the aqueous cleavage of the Si-O bond of Si-OH at a corner of the cage Si4O6, whose other corners bear H (a cluster model of SiO2) by H3PO4, 3 further explicit waters, etchant at 1 mol/L, associative path / ωB97M-V/C-PCM//B3LYP-D4 (remark: this method missed its lab check; in ωB97M-V/SMD it lies below a neighboring minimum, so is no barrier from that side) / G(TS1) − G(separated reactants) for Si–O formation at 25 °C 29.3 kJ mol⁻¹
the reaction HfI2* + H* → HfI* + HI* on Si-terminated HfSi(210) (axes b < c < a) / optB88-vdW//rev-vdW-DF2 (remark: the same calculation in rev-vdW-DF2 missed its lab check; the saddle is only one stage's, and another may be higher; DFT didn't follow the whole path) / activation barrier with respect to the separately adsorbed reactants 2.74 eV
gaseous BMe2(OMe), name: methoxydimethylborane / binary-encounter-Bethe (BEB) theory on Hartree-Fock orbitals with an ωB97M-V threshold (remark: not checked against measurements) / Maxwell-averaged electron ionisation rate coefficient ⟨σv⟩ at T_e = 2 eV 1.4e-16 m³/s / Maxwell-averaged electron ionisation rate coefficient ⟨σv⟩ at T_e = 3 eV 1.5e-15 m³/s / Maxwell-averaged electron ionisation rate coefficient ⟨σv⟩ at T_e = 5 eV 1.2e-14 m³/s / Maxwell-averaged electron ionisation rate coefficient ⟨σv⟩ at T_e = 10 eV 7.1e-14 m³/s
OH-terminated α-cristobalite SiO2(101) bearing 4.9 single Si–OH groups per square nanometer, N atom (in AlClH2N; bonded to 2 H and Al; accepting an H bond from O) of the adsorbed product of the step O-AlCl2* + NH3 → O-AlCl(NH2)* + HCl (earlier: AlCl3 monomer binds at O-H and loses Cl as HCl), coverage 0.61 per nm² / r²SCAN ΔSCF on r²SCAN+rVV10 geometries (remark: not checked against measurements; the product may have lower forms) / E_B(N 1s) − E_B(N 1s of N bonded to 3 H in gas-phase NH3) -1.27 eV / initial-state N 1s chemical shift referenced to N bonded to 3 H atoms in the free NH3 molecule 0.41 eV / final-state component ΔE_final of the N 1s shift from N bonded to 3 H in NH3 gas -1.68 eV
diamond cubic Si [Fd-3m], Y on Si's site, charge +1, atom: Si with 3 Si at 2.35 to 2.36 Å and 1 Y at 2.86 Å, 2.9 Å from the defect / HSE06 ΔSCF on r²SCAN geometries (remark: such values missed their lab check; one k-point can split like atoms by about 0.3 eV; the frozen core may make Si's shifts 10 to 20% too large) / Si 2p BE shift vs. pristine crystal -0.52 eV
the reaction cyclo[C(C(CH2)2)CHCHC(CH3)CHCH]* + O* → cyclo[C(C(CH2)2)CCHC(CH3)CHCH]* + OH* on Ru(10-15) / harmonic transition-state theory on RPBE//rev-vdW-DF2 / log10(k_f/s⁻¹) at 200 °C, per site at unit coverages -6.3 / log10(k_f/s⁻¹) at 300 °C, per site at unit coverages -3.1 / log10(k_f/s⁻¹) at 400 °C, per site at unit coverages -0.8 / log10(k_rev/s⁻¹) at 300 °C, per site at unit coverages 1.8
oxygen vacancy near the a-HfO2/a-Al2O3 interface, 0.3 Å into the amorphous Al2O3 from interface 2, at a site bonded to 1 Al + 2 Hf, Fermi level at the VBM of amorphous HfO2, against O2 molecules / DFT (r2SCAN) (remark: one site in one model; the defect moves or rebonds away from this site; not converged with the cell's size; a lower structure may be missing; not checked against measurements) / defect formation energy in charge state +2 -1.53 eV
a-Al2O3 with a surface OH coverage of 7.2 per nm², 1,2-ethanedithiol adsorbed, 1.11 nm² cell / HSE06-D3(BJ)//r²SCAN+rVV10 (remark: not checked against measurements; one patch of a glass that a learned potential made; the slab has a lower form) / molecular adsorption energy (negative if bound) -1.11 eV
gaseous SiFBrI2⁺, doublet, cation of: bromofluorodiiodosilane / ωB97X-D3(BJ) / Hirshfeld spin density on Br 0.00 / unpaired spin population on each iodine from Hirshfeld analysis 0.50
TiN [Fm-3m], interstitial Ar, Ar takes a site of N and pushes that atom out, under 1 bar of Ar, if no compound forms / RPBE on rescaled r²SCAN geometries (remark: not checked against measurements; the small cell strains the interstitial, raising its energy) / log10 of the equilibrium concentration of dissolved Ar in atoms per host atom at 100 °C -198.6 / log10 of the equilibrium concentration of dissolved Ar in atoms per host atom at 400 °C -112.7 / log10 of the equilibrium concentration of dissolved Ar in atoms per host atom at 800 °C -72.9
amorphous ternary oxide containing indium and zinc in a mole ratio of 5 to 1, O atom (bonded to 3 In and 1 Zn; to 4 In and 1 Zn without the defect; 2.93 Å from the defect) at interstitial H (charge -1; as a hydroxyl; nearest metals Zn at 2.4 Å, Zn at 2.5 Å, In at 2.7 Å, In at 2.7 Å and In at 3.5 Å) / LAK on r²SCAN geometries (remark: such values missed their lab check; a learned potential made the glass; it may ionize in a larger cell; metals trap two of the electrons, and in HSE06 such forms are almost never as stable as charge +1; includes a lasting rearrangement of the glass; the sign means little, as η is near 1) / ¹⁷O NMR quadrupolar coupling parameter C_Q -1.16 MHz
ZnInGaO4 (indium gallium zinc oxide) [R3m], phosphorus atom occupying a gallium lattice site, ordered model, charge +2 / DFT (PBEsol) (remark: its small supercell probably lowers the symmetry) / P–O interatomic distance (3 closest O neighbours) 1.62 angstrom / force constant k of the P–O stretch (3 nearest O atoms) 16.4 eV/Å² / 4th shortest P–O interatomic distance 1.75 angstrom / P–O stretching force constant for the 4th nearest O atom 2.1 eV/Å² / 5th shortest P–O interatomic distance 1.81 angstrom / P–O stretching force constant for the 5th nearest O atom -0.4 eV/Å²
an isolated pair of neutral Ti and I atoms, lowest electronic state found, spin-unrestricted / scalar-relativistic r²SCAN / ⟨S**2⟩ at r = 1.2 Å 8.77 / ⟨S**2⟩ at r = 1.3 Å 8.76 / ⟨S**2⟩ at r = 1.4 Å 3.77 / ⟨S**2⟩ at r = 1.5 Å 3.78 / ⟨S**2⟩ at r = 1.6 Å 0.76 / ⟨S**2⟩ at r = 1.8 Å 0.78
YCu2Si2 [I4/mmm] / PBEsol + Boltzmann transport (remark: the same calculation in r2SCAN missed its lab check) / electrical resistivity due to phonon scattering at 295 K, current along a 9.42 μΩ cm / c-axis phonon-limited resistivity at 295 K 8.75 μΩ cm / phonon-limited electrical resistivity at 295 K, averaged over directions 9.18 μΩ cm
aqueous conversion of [In(C2H4NO2)(H2O)4]²⁺ (octahedral, singlet, ligand bound by 1 amine N and 1 carboxyl O) to [In(C2H4NO2)(H2O)5]²⁺ (capped trigonal prismatic, singlet, ligand bound by 1 amine N and 1 carboxyl O), balanced by liquid water; ligand, in any protonation state: glycinate / PBE0-D3(BJ)/SMD//B3LYP-D4 with no outer waters (remark: not checked against measurements) / change in standard Gibbs free energy at 25 °C 21.8 kJ mol⁻¹
fluorinated MgO(111), with 13.1 bridging F per nm², recoil ejection of MgF from the surface, kick along the outward normal to the group MgF as a whole with ligands that it shared with its neighbours, which has 3 Mg-O, 2 Mg-F and 2 F-Mg bonds to the surface and whose Mg lies 0.96 Å below the highest atom, 0.91 nm² cell at 0 K, one trajectory after a recoil of 14.01 eV / r²SCAN molecular dynamics / force on the MgF group directed back towards the surface at 56 fs 2.50 eV/Å / force on the MgF group directed back towards the surface at 68.31 fs 2.25 eV/Å / force on the MgF group directed back towards the surface at 80.33 fs 1.89 eV/Å / force on the MgF group directed back towards the surface at 95.18 fs 1.51 eV/Å / force on the MgF group directed back towards the surface at 113.89 fs 0.64 eV/Å
Ag [Fm-3m], jump of one solute Fe atom into a neighboring Ag vacancy, 2.9 Å jump with fractional vector 0, 0.5, 0.5 / DFT (r2SCAN) (remark: not checked against measurements) / migration barrier 0.61 eV
amorphous ternary oxide containing indium and zinc in a mole ratio of 1 to 1, O atom (bonded to 3 In and 1 Zn at 2.04 to 2.15 Å), defect-free, quenched sample 1 / LAK on r²SCAN geometries (remark: such values missed their lab check; a learned potential made the glass) / ¹⁷O NMR quadrupolar coupling parameter C_Q 0.92 MHz
Si2N2O [Cmc21], O on N's site next to a vacancy of N, charge -2, atom: Si with 1 O at 1.67 Å, 2 N at 1.75 to 1.81 Å and 1 Si at 2.36 Å, 2.7 Å from the defect / HSE06 ΔSCF on r²SCAN geometries (remark: such values missed their lab check; the frozen core may make Si's shifts 10 to 20% too large) / Si 2p BE shift vs. pristine crystal -2.96 eV
gas-phase reaction Zr(NiPr2)(OMe)3 → Zr(NHiPr)(OMe)3 + propene / ωB97M-V//PBE0-D3(BJ) (remark: not checked against measurements) / reaction enthalpy change, ΔH_rxn (298 K) 68.9 kJ mol⁻¹ / ΔG (298 K, 1 bar) 14 kJ mol⁻¹ / ΔG (500 K, 1 bar) -25 kJ mol⁻¹ / ΔG (700 K, 1 bar) -64 kJ mol⁻¹
gas-phase reaction TiCl3I → TiCl3 + I / CCSD(T)//PBE0-D3(BJ) / BDE at 298 K 235.6 kJ mol⁻¹
TiI4* dissociation into TiI3* and I* on the Si-terminated C49-TiSi2(021) surface (a < c < b) / RPBE//rev-vdW-DF2 (remark: the surface itself rearranges; the saddle has no imaginary mode on a rigid slab; it probably has a faster way to split) / reaction barrier measured from the adsorbed reactant 0.06 eV
clean Si-Co-Si trilayer-terminated CoSi2(111), C atom (bonded to H, 2 C and Hf; one of 5 alike) of intact adsorbed HfCp(NMe2)3, coverage 0.91 per nm² / r²SCAN on r²SCAN+rVV10 geometries (remark: the hole is probably overscreened in this small cell; a charge-transfer final state, so the main line may lie higher) / final-state partial charge on C from Bader analysis, including the charge of the core hole -1.29 e / gain in QTAIM electron population of the adsorbate due to the core hole (exaggerates the charge transfer) 0.77
gas-phase dissociation iPr-fmd → (CH3)2CHNCNCH(CH3)2 + H, parent molecule: the neutral radical of the N,N'-diisopropylformamidinato ligand / CCSD(T)//ωB97X-D3(BJ) (remark: not checked against measurements) / bond dissociation energy D_0 1.44 eV